{"formula": "InAl4As3P2", "sg": "Imm2", "xc": "DFT (PBEsol)", "remark": "doubtful", "mean electronic relative permittivity": 9.829, "long-wavelength refractive index (mean over directions)": 3.135}
{"formula": "AgFrS", "sg": "No. 63", "xc": "r2SCAN meta-GGA", "mean electronic relative permittivity": 4.000, "long-wavelength refractive index (mean over directions)": 2.000}
{"formula": "HfSnO3", "sg": "No. 221", "xc": "r2SCAN meta-GGA", "mean electronic relative permittivity": 6.855, "long-wavelength refractive index (mean over directions)": 2.618, "birefringence (extraordinary less ordinary index)": 0.000}
{"formula": "MgCs2I3Br", "sg": "No. 71", "xc": "r2SCAN meta-GGA", "mean electronic relative permittivity": 3.115, "long-wavelength refractive index (mean over directions)": 1.765}
{"formula": "AuK3Se2", "sg": "No. 167", "xc": "r2SCAN meta-GGA", "mean electronic relative permittivity": 3.548, "long-wavelength refractive index (mean over directions)": 1.884, "birefringence (extraordinary less ordinary index)": 0.378}
{"formula": "NaRbTe", "sg": "No. 129", "xc": "DFT (PBEsol)", "mean electronic relative permittivity": 4.342, "long-wavelength refractive index (mean over directions)": 2.084}
{"formula": "MgZnPtO4", "sg": "Imma", "xc": "DFT (PBEsol)", "remark": "doubtful", "mean electronic relative permittivity": 5.283, "long-wavelength refractive index (mean over directions)": 2.299}
{"formula": "CuBSSe", "sg": "No. 24", "xc": "DFT (PBEsol)", "mean electronic relative permittivity": 9.392, "long-wavelength refractive index (mean over directions)": 3.065}
{"formula": "Hf2SrBa3SeS7", "sg": "No. 1", "xc": "DFT (PBEsol)", "mean electronic relative permittivity": 5.038, "long-wavelength refractive index (mean over directions)": 2.244}
{"formula": "Tl6WO12", "sg": "R-3", "case": "on the lattice of Sc6WO12", "xc": "r2SCAN meta-GGA", "remark": "doubtful", "mean electronic relative permittivity": 5.927, "long-wavelength refractive index (mean over directions)": 2.434}
{"formula": "Nb2ScYO8", "sg": "No. 82", "xc": "r2SCAN meta-GGA", "mean electronic relative permittivity": 4.799, "long-wavelength refractive index (mean over directions)": 2.191, "birefringence (extraordinary less ordinary index)": -0.090}
{"formula": "AlGaNAs", "sg": "No. 9", "xc": "DFT (PBEsol)", "remark": "doubtful", "mean electronic relative permittivity": 9.927, "long-wavelength refractive index (mean over directions)": 3.151}
{"formula": "Y2Mg3O6", "sg": "No. 160", "xc": "GAM", "mean electronic relative permittivity": 3.430, "long-wavelength refractive index (mean over directions)": 1.852, "birefringence (extraordinary less ordinary index)": -0.041}
{"formula": "Al2ScF9", "sg": "No. 164", "xc": "DFT (PBEsol)", "mean electronic relative permittivity": 2.050, "long-wavelength refractive index (mean over directions)": 1.432, "birefringence (extraordinary less ordinary index)": 0.005}
{"formula": "rhombohedral BiBa2SbO6", "xc": "r2SCAN meta-GGA", "mean electronic relative permittivity": 4.901, "long-wavelength refractive index (mean over directions)": 2.214, "birefringence (extraordinary less ordinary index)": -0.032}
{"formula": "Pb6S3Se2Te", "sg": "No. 156", "xc": "DFT (PBEsol)", "remark": "doubtful", "mean electronic relative permittivity": 11.81, "long-wavelength refractive index (mean over directions)": 3.436}
{"formula": "Ca4TeSeF4", "sg": "No. 65", "xc": "r2SCAN meta-GGA", "mean electronic relative permittivity": 4.253, "long-wavelength refractive index (mean over directions)": 2.062}
{"formula": "InRhTiMg", "sg": "No. 216", "xc": "DFT (PBEsol)", "remark": "doubtful", "mean electronic relative permittivity": 24.96, "mean lattice thermal conductivity at 300 K [W/(m K)]": 4.702, "mean lattice thermal conductivity at 300 K with a single isotope of each element [W/(m K)]": 4.726, "long-wavelength refractive index (mean over directions)": 4.996}
{"formula": "IrBaAgH6", "sg": "No. 216", "xc": "r2SCAN meta-GGA", "mean electronic relative permittivity": 4.557, "long-wavelength refractive index (mean over directions)": 2.135, "birefringence (extraordinary less ordinary index)": 0.000}
{"formula": "Cd6S5Se", "sg": "No. 160", "xc": "DFT (PBEsol)", "remark": "doubtful", "mean electronic relative permittivity": 6.668, "mean lattice thermal conductivity at 300 K [W/(m K)]": 7.303, "lattice thermal conductivity across the c axis at 300 K [W/(m K)]": 7.647, "lattice thermal conductivity along the c axis at 300 K [W/(m K)]": 6.616, "mean lattice thermal conductivity at 300 K with a single isotope of each element [W/(m K)]": 7.546, "long-wavelength refractive index (mean over directions)": 2.582}
{"formula": "CaSr3S2O2", "sg": "No. 65", "xc": "r2SCAN meta-GGA", "mean electronic relative permittivity": 4.101, "long-wavelength refractive index (mean over directions)": 2.025}
{"formula": "Lu4Ba3O9", "sg": "No. 146", "xc": "DFT (PBEsol)", "mean electronic relative permittivity": 4.402, "long-wavelength refractive index (mean over directions)": 2.098, "birefringence (extraordinary less ordinary index)": 0.039}
{"formula": "CdZnCa4As4", "sg": "No. 8", "xc": "r2SCAN meta-GGA", "mean electronic relative permittivity": 9.190, "long-wavelength refractive index (mean over directions)": 3.031}
{"formula": "KBaGaO3", "sg": "C2/m", "xc": "HLE16", "mean electronic relative permittivity": 2.662, "long-wavelength refractive index (mean over directions)": 1.631}
{"formula": "Ba3SiSe4O", "sg": "R3m", "xc": "r2SCAN meta-GGA", "mean electronic relative permittivity": 4.718, "long-wavelength refractive index (mean over directions)": 2.172, "birefringence (extraordinary less ordinary index)": -0.196}
{"formula": "SnCd4SiO8", "sg": "No. 82", "case": "lattice parameters set to Zn4SnSiO8 values", "xc": "r2SCAN meta-GGA", "remark": "doubtful", "mean electronic relative permittivity": 4.022, "long-wavelength refractive index (mean over directions)": 2.006}
{"formula": "Li2NaN9", "sg": "No. 12", "xc": "r²SCAN+D3(BJ)", "mean electronic relative permittivity": 2.614, "long-wavelength refractive index (mean over directions)": 1.617}
{"formula": "AgLuFr2I2Br4", "sg": "No. 139", "xc": "r2SCAN meta-GGA", "mean electronic relative permittivity": 3.609, "long-wavelength refractive index (mean over directions)": 1.900, "birefringence (extraordinary less ordinary index)": 0.085}
{"formula": "Rb6OTe2", "sg": "Fm-3m", "xc": "r²SCAN+D3(BJ)-ATM", "mean electronic relative permittivity": 3.885, "long-wavelength refractive index (mean over directions)": 1.971, "birefringence (extraordinary less ordinary index)": 0.000}
{"formula": "Cd2ZnMg2S2Te3", "sg": "No. 8", "xc": "DFT (PBEsol)", "remark": "doubtful", "mean electronic relative permittivity": 6.864, "long-wavelength refractive index (mean over directions)": 2.620}
{"formula": "ilmenite-type LiNbO3", "sg": "R-3", "xc": "AM05", "mean electronic relative permittivity": 4.485, "long-wavelength refractive index (mean over directions)": 2.118, "birefringence (extraordinary less ordinary index)": -0.442, "experiment": "LiNbO3 (R3c): electronic permittivity 4.5 (single crystal, at 1060 nm, square of refractive index at 1.06 um), refractive index 2.2 (at 1550 nm), size of the birefringence 0.09 (single crystal, at 589 nm)"}
{"formula": "AuKSeS", "sg": "No. 26", "xc": "r2SCAN meta-GGA", "mean electronic relative permittivity": 6.561, "long-wavelength refractive index (mean over directions)": 2.561}